bare (001) face of tetragonal W₂N adopting the β-Mo₂N structure, ordered monolayer of the carboxylic acid C5H10O2 (R-COOH → RCOO* + ½ H2, R = butyl), areal density 5.46 nm⁻², 1-molecule supercell / r2SCAN+rVV10 on rev-vdW-DF2 geometries (remark: not checked against measurements; the uncoated surface has a lower, rebuilt form) / monolayer formation energy per molecule from the uncoated substrate and the vapor (negative values favorable): -3.40 eV
pristine Ir(111) slab, band of the C-H stretch of CH3 bonded to N (the higher in wavenumber of 2 such; 4 modes per cell) at the reacting site after the step Hf(NMe2)4 → Hf(NMe2)3* + NMe2*, cell area 1.0 nm² / r2SCAN+rVV10 (remark: such values missed their lab check in r2SCAN+rVV10; the product may have lower forms) / lowest harmonic frequency in the band: 2982 cm⁻¹ / harmonic vibrational frequency of the band's highest mode: 2993 cm⁻¹